Calculated properties

- monoclinic Ba2Bi2O2Te2S [C2/m, #12]: MS0 (remark: doubtful: it includes the strain energy of another functional's geometry) enthalpy of mixing ΔH_mix from the C2/m end members Ba2Bi2O2S3 and Ba2Bi2O2Te3 -9.239 meV atom⁻¹
- monoclinic Ba2Bi2O2TeS2 [C2/m, #12]: DFT (LDA) (remark: doubtful: it includes the strain energy of another functional's geometry) enthalpy of mixing ΔH_mix from the C2/m end members Ba2Bi2O2S3 and Ba2Bi2O2Te3 38.12 meV atom⁻¹